DFT results

| formula | symmetry | functional | interband imaginary permittivity ε″ at 3 eV | interband imaginary permittivity ε″ at 5 eV |
|---|---|---|---|---|
| La2CoAuN | P4/mmm | DFT-r2SCAN | 7.1 | 7.0 |